First-principles data

Within r²SCAN, Ni8Zn5HgGe2 [Cmmm] (+1.6% biaxial strain in the (001) plane) is found to have a computed band gap E_g of 0.00 eV.